First-principles data

crystal; symmetry; system; functional; remark; result
Nb2Ti3Mo4; P-3m1, trigonal; -; SevenNet-l3i5 (machine-learned potential); -; "polycrystalline shear modulus in the Voigt-Reuss-Hill approximation 36.49 GPa; polycrystalline Young's modulus (Hill) 102.1 GPa; elastic constant C11 218.7 GPa; elastic constant C12 151.2 GPa; elastic constant C13 143.0 GPa; elastic constant C33 203.0 GPa"
MgHf4N5; Immm, orthorhombic; on the lattice of MgTi4N5; DFT-r2SCAN; -; compression modulus 503 GPa
Ca3YPt4; I4/mmm, tetragonal; +0.75% uniaxial strain along [001]; optB88-vdW; -; theoretical band gap 0.00 eV
In2AlSb3; Cmmm, orthorhombic; -; DFT-r2SCAN; -; ΔE vs. I4/mmm order 2.994 meV/atom
Ni3Te4; R-3m, rhombohedral; at 20 GPa; WC; -; density of states within about 0.2 eV of the Fermi energy 0.620 states/eV per atom
ordered In2Si0.5Ge0.5S5; P1, triclinic; -; DFT-HSE06; -; me* 0.33 m0
D019 Ti3In; -; -; SOGGA11; -; density of states within about 0.2 eV of the Fermi energy 1.063 states/eV per atom
Co13Ir3; P4/mmm, tetragonal; -; DFT-r2SCAN; -; E_f 0.00 eV per atom
FeSbO4; I41md; no spin; DFT-r2SCAN; -; V/N 10.3 A^3/atom
MgTaCo2; Fm-3m, cubic; on the lattice of MgTaIr2; SCAN; -; total magnetic moment per atom 0.50 Bohr magnetons per atom
C18H10S4; P-1, triclinic; -; r²SCAN+D3(BJ); without LO-TO splitting; highest Γ-point phonon frequency 3209 cm^-1
Mo2RhCo; P4/mmm, tetragonal; -; MACE-MPA-0 (machine-learned potential); -; "elastic constant C44 160.5 GPa; Poisson's ratio (Voigt–Reuss–Hill average) 0.298; longitudinal wave speed cL in a polycrystal 6.484 km s⁻¹; polycrystalline shear wave velocity 3.479 km s⁻¹; θD from the mean sound velocity 479.9 K"
Mg3PN3; P63/mmc; at 4.5 GPa; AM05; -; theoretical band gap 0.00 eV
Mg3SiO; Pm-3m, cubic; -; DFT-r2SCAN; -; E_f -1.14 eV per atom
MgSc3Ni2; P4/mmm; -; PET-OMat-S (machine-learned potential); -; lowest zone-centre optic mode frequency (negative when imaginary) 86.33 cm^-1
ordered Mg0.8Zn0.2Se; R3m, rhombohedral; -; DFT-PBEsol; -; E_f -1.09 eV per atom